Computed values

r2SCAN+rVV10 run on bare NiAl(110) surface, surface Al atom (bonded to 6 Ni and 2 Al, and to N of the adsorbate; 0.3 Å above the adsorbate-free surface's top heavy atom; one of 2 alike) beside intact adsorbed Al(NMe2)3, adsorption density 1.08 nm⁻² finished: shortest bond length Al-Ni = 2.53 Å, longest bond length Al-Ni = 2.81 Å, shortest bond length Al-Al = 2.89 Å, longest bond length Al-Al = 2.90 Å, bond length Al-N (to the adsorbate) = 2.04 Å